Computed values

1. Al0.6Ga0.4O1.5 on 4H-SiC: r2SCAN with hybrid band edges (remark: a learned potential made the glass) hole tunneling barrier 3.088 eV
2. crystalline W3NbC4 on amorphous Al2O3: r2SCAN with HSE06 band edges (remark: a learned potential made the glass; doubtful) Schottky barrier height for holes 4.366 eV
3. Sc0.6Ti0.4O1.7 on GaN: r2SCAN with hybrid band edges (remark: a learned potential made the glass) hole tunneling barrier 0.892 eV
4. Al2O3 covered by Tc3Zr: r2SCAN with HSE06 band edges (remark: a learned potential made the glass; doubtful) Schottky barrier height for holes 4.343 eV
5. amorphous Ti0.7Si0.3O2 on 4H-SiC: r2SCAN with hybrid band edges (remark: a learned potential made the glass) hole tunneling barrier 2.476 eV
6. HfO2 covered by Hf3Ga: r2SCAN with HSE06 band edges (remark: a learned potential made the glass; doubtful) Schottky barrier height for holes 4.256 eV
7. HfO2 covered by crystalline AuMo, interfacial oxygen 7 nm⁻²: r2SCAN with HSE06 band edges (remark: a learned potential made the glass; doubtful) Schottky barrier height for holes 2.801 eV
8. ZrO2 covered by Tc3Pt: r2SCAN with HSE06 band edges (remark: a learned potential made the glass; doubtful) Schottky barrier height for holes 3.458 eV
9. Hf0.7Zr0.3O1.45N0.36 on GaN: r2SCAN with hybrid band edges (remark: a learned potential made the glass) hole tunneling barrier 0.30 eV
10. Al2O3 covered by crystalline Zr3AlN4, interfacial oxygen 2 nm⁻²: r2SCAN with HSE06 band edges (remark: a learned potential made the glass; doubtful) Schottky barrier height for holes 4.954 eV
11. Y0.7B0.3O1.5 on GaN: r2SCAN with hybrid band edges (remark: a learned potential made the glass) hole tunneling barrier 1.166 eV
12. Al2O3 covered by crystalline AgPd: r2SCAN with HSE06 band edges (remark: a learned potential made the glass; doubtful) Schottky barrier height for holes 3.661 eV